* CaPtIrO6 (P-31c, no. 163): r²SCAN shifted to the HSE06 gap refractive index at 589 nm (across c) 3.51, refractive index at 589 nm (along c) 2.09